Crystal; Symmetry; Theory; Result
Y3MgRhIr2In2; Amm2; r²SCAN; "In 5s orbital occupancy per atom 1.2; In 5s-band center vs. EF (occupied states) -6.19 eV; In 5p orbital occupancy per atom 2.2; In 5p-band center vs. EF (occupied states) -2.90 eV"
Na3MgIn3Br8; R-3m; r²SCAN+rVV10; "In 5s orbital occupancy per atom 1.9; mean energy of the filled indium 5s states measured from the valence band edge -2.51 eV; In 5p orbital occupancy per atom 0.8; Br 4p orbital occupancy per atom 5.6; mean energy of the filled bromine 4p states measured from the valence band edge -2.50 eV"
GaSnSbO6; P-31c; r²SCAN; "O 2p orbital occupancy per atom 5.0; mean energy of the filled oxygen 2p states measured from the valence band edge -2.38 eV"
Sr3Mg7Pd4; C2/m; r²SCAN; "Pd 4d orbital occupancy per atom 9.7; Pd 4d-band center vs. EF (occupied states) -3.02 eV"
LaRhPdSn2; P2_1/m; r²SCAN; "La 5d orbital occupancy per atom 2.0; La 5d-band center vs. EF (occupied states) -2.24 eV; La 4f orbital occupancy per atom 0.2; La 4f-band center vs. EF (occupied states) -1.69 eV; Rh 4d orbital occupancy per atom 8.5; Rh 4d-band center vs. EF (occupied states) -2.35 eV"
C17H10Br2F2N6; P21/m; r²SCAN+rVV10; "Br 4p orbital occupancy per atom 5.0; mean energy of the filled bromine 4p states measured from the valence band edge -2.48 eV; F 2p orbital occupancy per atom 5.1; mean energy of the filled fluorine 2p states measured from the valence band edge -7.40 eV"
Y4TeSeS2; P2/m; r²SCAN; "Y 4d orbital occupancy per atom 2.2; Te 5s orbital occupancy per atom 1.6; Te 5s-band center vs. EF (occupied states) -12.77 eV; Te 5p orbital occupancy per atom 4.6; Te 5p-band center vs. EF (occupied states) -4.30 eV; Se 4p orbital occupancy per atom 4.7"
Sc10Sb3Te3; P-62m; r²SCAN; "Te 5s orbital occupancy per atom 1.7; Te 5s-band center vs. EF (occupied states) -13.12 eV; Te 5p orbital occupancy per atom 4.5; Te 5p-band center vs. EF (occupied states) -4.89 eV"
NbVPd2; P4/mmm; r²SCAN; "Nb 4d orbital occupancy per atom 4.3; Nb 4d-band center vs. EF (occupied states) -2.38 eV; V 3d orbital occupancy per atom 3.8; V 3d-band center vs. EF (occupied states) -1.46 eV; Pd 4d orbital occupancy per atom 9.1; Pd 4d-band center vs. EF (occupied states) -3.83 eV"
Y2NiIr; Fm-3m; r²SCAN; "Y 4d orbital occupancy per atom 2.2; Y 4d-band center vs. EF (occupied states) -2.61 eV; Ni 3d orbital occupancy per atom 8.9; Ni 3d-band center vs. EF (occupied states) -1.62 eV; Ir 5d orbital occupancy per atom 8.1; Ir 5d-band center vs. EF (occupied states) -2.74 eV"
AuTe2I; Pmma; r²SCAN+rVV10; "Au 5d orbital occupancy per atom 9.5; Au 5d-band center vs. EF (occupied states) -5.02 eV; Te 5s orbital occupancy per atom 1.9; Te 5s-band center vs. EF (occupied states) -12.06 eV; Te 5p orbital occupancy per atom 3.9; Te 5p-band center vs. EF (occupied states) -3.91 eV"
YFeW2O8; P-1; r²SCAN+U; "O 2p orbital occupancy per atom 4.9; mean energy of the filled oxygen 2p states measured from the valence band edge -5.11 eV"
C6H8Cl4N4Pt; C2/c; r²SCAN+rVV10; "Pt 5d orbital occupancy per atom 7.9; mean energy of the filled platinum 5d states measured from the valence band edge -3.68 eV; C 2p orbital occupancy per atom 2.7; mean energy of the filled carbon 2p states measured from the valence band edge -4.81 eV; N 2p orbital occupancy per atom 3.6; mean energy of the filled nitrogen 2p states measured from the valence band edge -5.81 eV"
MnAlPa2O8; C2/m; r²SCAN; "Mn 3d orbital occupancy per atom 4.9; mean energy of the filled manganese 3d states measured from the valence band edge -2.50 eV; Al 3p orbital occupancy per atom 0.6; mean energy of the filled aluminum 3p states measured from the valence band edge -3.81 eV; Pa 6d orbital occupancy per atom 1.5; mean energy of the filled protactinium 6d states measured from the valence band edge -3.57 eV"
C12H20MgN2; P-1; r²SCAN+rVV10; "N 2p orbital occupancy per atom 3.7; mean energy of the filled nitrogen 2p states measured from the valence band edge -5.33 eV; H 1s orbital occupancy per atom 0.7; mean energy of the filled hydrogen 1s states measured from the valence band edge -5.76 eV; C 2p orbital occupancy per atom 2.9; mean energy of the filled carbon 2p states measured from the valence band edge -5.50 eV"
tetragonal double perovskite Sr2ZnWO6; -; r²SCAN; "Zn 3d orbital occupancy per atom 9.9; mean energy of the filled zinc 3d states measured from the valence band edge -4.03 eV; W 5d orbital occupancy per atom 3.1; mean energy of the filled tungsten 5d states measured from the valence band edge -4.35 eV; O 2p orbital occupancy per atom 5.1; mean energy of the filled oxygen 2p states measured from the valence band edge -2.27 eV"